Computed values

r2SCAN+rVV10 gives Cs₃KAu₂As₂ (space group Pm, #6) a field gradient Vzz (Au) of -53.6 ×10²¹ V/m² and a field gradient's asymmetry (Au) of 0.01.
HSE06 + SOC gives electrons in AgCu2VSe4 (space group P-42m) a highest power factor over relaxation time (300 K) of 13 ×10¹⁰ W/(m K² s), a highest power factor over relaxation time (600 K) of 27 ×10¹⁰ W/(m K² s) and a highest power factor over relaxation time (900 K) of 34 ×10¹⁰ W/(m K² s).
r2SCAN with HSE06 band edges predicts that Ga on InGaAs2(110) (remark: this method failed a lab check: a barrier's change between two contacts on one III–V crystal; this method failed a lab check: a barrier's change between two nitrides or other such compounds on Si or Ge) has an electron barrier of 0.14 eV and a hole barrier of 0.38 eV.
r2SCAN + SOC predicts that ScHfFeCo (space group F4̄3m, #216) has an orbital moments (spins along a, Fe) of 0.019 μB.
r2SCAN with HSE06 band edges gives the Cl_O defect in Ba₂Bi₂O₇ (space group Imma, #74) (site 4e at 0 0.25 0.85, in equilibrium with the phases into which the crystal would decompose) (remark: further charges may be stable) a formation energy with Fermi level at valence band top (charge +1) of 0.06 eV and a formation energy with Fermi level at valence band top (charge 0) of 1.48 eV.
r2SCAN+rVV10 gives a cubic BaZrO₃(110)/monoclinic BiScO₃(010) junction an interface dipole of 0.41 eV.
DFT-r2SCAN predicts that Lu2In (space group P63/mmc) has a Curie temperature of 27 K, a mean field temperature of 49 K, a Curie Weiss temperature of 43 K and a magnon bandwidth of 284 meV.
r2SCAN + SOC predicts that Fe₃TeO₈ (space group P2, #3) has a magnetic anisotropy constant of 0.036 MJ/m³ and a magnetic anisotropy energy of 0.0095 meV per magnetic atom.
r2SCAN with HSE06 band edges gives the Mg_Sc defect in SrSc₂(SeO₃)₄ (space group P1̄, #2) (site 1b at 0 0 0.5, in the growth that favours it most) (remark: further charges may be stable) a formation energy with Fermi level in mid gap of -0.43 eV.
r2SCAN+rVV10 shifted to the HSE06 gap predicts that C₁₃H₁₁ClN₂OPt (space group P1̄, #2) has a direct absorption at 589 nm of 5.5 per μm.
DFT-r2SCAN predicts that the 193Ir Mössbauer spectrum of SrIrPdGa₂ (space group I4̄m2, #119) has a quadrupole splitting (Ir) of 0.43 mm/s, a field gradient Vzz (Ir) of 2.81 ×10²¹ V/m² and a field gradient's asymmetry (Ir) of 0.00.
DFT-r2SCAN predicts that InSnP14 (space group Pnma) has an energy above hull of 50 meV/atom.